Computed values

Q: What does PBEsol ΔSCF on HSE06 geometries give for a Ge atom (bonded to 3 Ge at 2.46 to 2.51 Å; 0.0 Å from the defect's centre; 2.0 Å into the Ge from the interface) at a Ge dangling bond (backed by three Ge) (charge -1; 2.0 Å into the Ge from the interface) in a stack of GeO2 on Ge(001) (model 2) (remark: atoms' shifts narrowly missed their lab check; one small model of the interface)?
A: The core-level Ge 2p binding-energy shift (relative to the mean line inside the Ge without the defect) is -1.00 eV, the initial-state part of the Ge 2p shift (relative to the mean line inside the Ge without the defect) is -1.07 eV and the final-state (screening) part of the Ge 2p shift (relative to the mean line inside the Ge without the defect) is 0.07 eV.